First-principles data

According to DFT-r2SCAN, CuPS (Pnma) has a width of the photon-energy interval showing hyperbolic behaviour of 0.00 eV, a CIELAB chroma C*_ab of 6, a color coordinate L* of 65, an a* (+ red, − green) of 0.00, a CIELAB yellow-blue coordinate b* of -6 and a flat-surface absorptance averaged over the solar spectrum of 66 %.